| compound | symmetry | system | theory | result |
|---|---|---|---|---|
| orthorhombic Ta₃Fe₂OsSb₃ | Imm2, No. 44 | - | DFT-PBE | calculated VBM–CBM gap 0.71 eV |
| rhombohedral TiP₂Se₃S₃ | R3, No. 146 | - | DFT-r2SCAN | formation energy -0.60 eV atom⁻¹ |
| Ni2GaOF5 | I41md | element: Ni | r2SCAN+U+V (U and V by linear response) | DFT+U+V bandgap E_g (r2SCAN functional) 3.60 eV |
| trigonal CsBe₂H₃Cl₂ | P321, No. 150 | - | r2SCAN+rVV10 | D_calc 2.38 g/cc; atomisation energy per atom 3.19 eV atom⁻¹ |